Hf4Ni7Ge6 (space group Im-3m, cubic), biaxial ε_∥ = +1.5%, (001) plane by SevenNet-0 (machine-learned potential) => energy relative to the unstrained structure 4.246 meV atom⁻¹, mean in-plane stress σ_∥ (positive = tensile) 3.078 GPa
ordered Sn0.25Ge0.75 (space group P3m1, trigonal), +1.6% biaxial (0001) strain at constant perpendicular cell length by GFN1-xTB (tight binding) => energy relative to the unstrained structure 5.848 meV atom⁻¹, mean in-plane stress σ_∥ (positive = tensile) 2.175 GPa